Calculated properties

Q: What does rev-vdW-DF2 give for ordered MoS0.5Te1.5 (space group P-3m1) (ordered P3m1 structure with 14% unlike-atom pairs) (remark: doubtful: a label or description may not fit the structure that was computed)?
A: The energy measured from that of the P3m1 ordering with an unlike-pair fraction of 22% is 3.813 meV per atom.